Q: What does r²SCAN give for Sc4TiVNi6 (C2/m)?
A: The shortest distance from Ti to its first shell of neighbours is 2.441 Å and the longest distance from Ti to its first shell of neighbours is 2.602 Å.

Q: What does r²SCAN give for B19′ NiTi?
A: The shortest distance from Ti to its first shell of neighbours is 2.518 Å and the longest distance from Ti to its first shell of neighbours is 2.580 Å.